Q: What does r²SCAN+rVV10 give for (CO2)(TeF6) (R-3)?
A: The enthalpy of formation is -1.98 eV atom⁻¹.

Task: estimate the r²SCAN+rVV10 result for SrY2ThTe6 (C2/m).
Answer: enthalpy of formation -1.63 eV atom⁻¹

Task: estimate the DFT-r2SCAN result for ZrIn (P4/mmm).
Answer: enthalpy of formation -0.43 eV atom⁻¹

Q: What does DFT-r2SCAN give for Y12Co35PdB24 (Cmmm)?
A: The enthalpy of formation is -0.40 eV atom⁻¹.

Task: estimate the r²SCAN+rVV10 result for Li2HfTe3 (C2/m).
Answer: enthalpy of formation -1.06 eV atom⁻¹

Task: estimate the r²SCAN+rVV10 result for 1T-CrSe2.
Answer: enthalpy of formation -0.65 eV atom⁻¹

Q: What does r²SCAN+rVV10 give for CsPtAu2Ga4 (P4/mmm)?
A: The enthalpy of formation is -0.35 eV atom⁻¹.

Task: estimate the DFT-r2SCAN result for CaAg3Nb11O30 (R3).
Answer: enthalpy of formation -2.65 eV atom⁻¹

Task: estimate the DFT-HSE06 result for Ba2PbO4 (Cmce).
Answer: enthalpy of formation -2.00 eV atom⁻¹

Task: estimate the DFT-r2SCAN result for LiSrBiMoO6 (R3).
Answer: enthalpy of formation -2.20 eV atom⁻¹

Task: estimate the r²SCAN+U result for Mg3W2O8(O2) (C2/c).
Answer: enthalpy of formation -2.37 eV atom⁻¹

Task: estimate the DFT-r2SCAN result for Ba2Sc2(B2O5)(BO3)2 (P21/c).
Answer: enthalpy of formation -3.13 eV atom⁻¹